Simulation summary

crystal & system & theory & remark & Co 2p3/2 BE (vs. E$_F$, one-point calibration to experiment) [eV] \\
\hline
clean Co(0001) surface & surface Co atom (bonded to H and 9 Co; level with the adsorbate-free surface's top heavy atom; one of 2 alike) beside reacted PhSH (split into C6H5S (on Co) and H (on Co)), coverage 1.19 per nm² & r²SCAN ΔSCF on r²SCAN+rVV10 geometries & its lab check passed, but had no case like this; its calibration, in a metal, may not carry over; other products may be lower; about the mean of a spin-split line & 778.38 \\